DFT results

| Compound | Space group | System | Functional | Remark | Surface energy [J m⁻²] |
|---|---|---|---|---|---|
| Sc3S2 | R-3c | (0001) facet, film 11.7 angstroms in thickness | r²SCAN+D3(BJ) | - | 1.49 |
| CoNi4 | I4/m | (110) surface, 3.9 Å film | DFT-HSE06 | doubtful: it includes the strain energy of another functional's geometry | 1.91 |
| Sc6Au5Ga | Cmmm | (010) facet, film 7.1 angstroms in thickness | DFT-HSE06 | doubtful: it includes the strain energy of another functional's geometry | 1.23 |
| ScAgGe | P-6m2 | (11-20) facet, film 6.5 angstroms in thickness | r²SCAN+SOC | doubtful: it includes the strain energy of another functional's geometry | 1.30 |